Formula & Space group & System & Method & Result \\
\hline
C1 Ga1 La2 Ni1 & P4/mmm, #123 & - & r²SCAN+rVV10 & D(E) averaged from about 0.2 eV below to about 0.2 eV above E$_{F}$ 0.797 states/eV per atom \\
Cu1 Mg1 & Cmcm, #63 & - & r2SCAN & D(E) averaged from about 0.2 eV below to about 0.2 eV above E$_{F}$ 0.320 states/eV per atom; average v$_{F}$ 9.792 10⁵ m/s; polarization-averaged intraband plasma energy 7.734 eV; direction-averaged ρλ 9.036 10⁻¹⁶ Ω m² \\
WS & I41md & on the lattice of NbS & r²SCAN+SOC & D(E) averaged from about 0.2 eV below to about 0.2 eV above E$_{F}$ 0.767 states/eV per atom; average v$_{F}$ 3.834 10⁵ m/s \\
epsilon-Ag$_{3}$Sn & - & - & LAK & D(E) averaged from about 0.2 eV below to about 0.2 eV above E$_{F}$ 0.244 states/eV per atom \\
Sc2CS & R-3m & on the lattice of Sc2NS & HSE06 & D(E) averaged from about 0.2 eV below to about 0.2 eV above E$_{F}$ 0.025 states/eV per atom \\
B2 AuMg & Pm$\bar{3}$m, #221 & - & SOGGA & D(E) averaged from about 0.2 eV below to about 0.2 eV above E$_{F}$ 0.280 states/eV per atom; average v$_{F}$ 13.38 10⁵ m/s \\
rock-salt tantalum monocarbide & - & -1.5% uniaxial strain along [111] & LAK & D(E) averaged from about 0.2 eV below to about 0.2 eV above E$_{F}$ 0.295 states/eV per atom; average v$_{F}$ 10.15 10⁵ m/s; strain energy E$_{s}$ 3.560 meV atom⁻¹; σ (uniaxial, tension positive) -6.768 GPa \\
Au1 Rh1 Ti1 & C2/c, #15 & - & HSE06 & D(E) averaged from about 0.2 eV below to about 0.2 eV above E$_{F}$ 0.239 states/eV per atom; Voigt–Reuss–Hill shear modulus 45.86 GPa; polycrystalline Young's modulus (Hill) 127.7 GPa; polycrystalline Poisson's ratio ν (Hill average) 0.392; longitudinal sound velocity v$_{l}$ (polycrystalline) 4.558 km/s; transverse elastic wave velocity in the polycrystal 1.918 km/s \\